a Si dangling bond (backed by two Ge and one Si) near the interface of HfO2/SiO2 on Si0.75Ge0.25(001) strained to Si (0.6 Å into the Si0.75Ge0.25 from interface 4, the lower (001) face of Si0.75Ge0.25 against SiO2, total charge 0, reaction: Si• + HF → Si-F + H) was studied in LC-ωPBE (remark: one path at one site in one model; the released atom ends up bonded, not free; not checked against measurements), where its energy of the initial state relative to the neutral dangling bond alone and HF in the gas equals -0.07 eV, its energy of the final state relative to the neutral dangling bond alone and HF in the gas equals 0.03 eV and its reaction energy from separated reactants to separated products equals 0.40 eV.

Within LC-ωPBE, a Si dangling bond (backed by three O) near the interface of SiO2 on Si0.75Ge0.25(110) strained to Si (4.3 Å into the amorphous SiO2 from interface 2, total charge 0, reaction: Si• + HF → Si-F + H) (remark: one path at one site in one model; not checked against measurements) is found to have an energy of the initial state relative to the neutral dangling bond alone and HF in the gas of 0.09 eV, an energy of the transition state relative to the neutral dangling bond alone and HF in the gas of 0.87 eV, an energy of the final state relative to the neutral dangling bond alone and HF in the gas of -0.92 eV and a reaction energy from separated reactants to separated products of -1.04 eV.

Within r2SCAN+rVV10, a near-interface Si dangling bond with three O back-bonds at SiO$_2$/Si(110) (4.3 Å into the amorphous SiO2 from interface 2, total charge 0, reaction: Si• + HF → Si-F + H) (remark: one path at one site in one model; the released atom ends up bonded, not free; may include a change elsewhere in the stack; the reactants have a lower arrangement; not checked against measurements) is found to have an energy of the initial state relative to the neutral dangling bond alone and HF in the gas of -0.09 eV.

an As dangling bond (backed by two Ga) near the interface of Al2O3 on As-terminated GaAs(001) (0.7 Å into the GaAs from interface 1, the upper As-terminated (001) face of GaAs against Al2O3, total charge 0, reaction: among the atoms of As• + HF, a step that breaks As-As, O-Al and F-H and forms As-H, As-As and Al-F) was studied in r²SCAN (remark: one path at one site in one model; may include a change elsewhere in the stack; the start was held apart, and is no minimum; not checked against measurements), where its energy of the initial state relative to the neutral dangling bond alone and HF in the gas equals -0.28 eV.